Computed values

When a neutral vacancy on the zirconium sublattice (site 3 of 3) in ordered Zr₀.₇₅Ti₀.₂₅As (space group P3m1, No. 156) (32-site supercell, all Δμ = 0 relative to the elemental phases) is calculated with PET-OMAD-S (machine-learned potential), the energy of formation is 2.94 eV.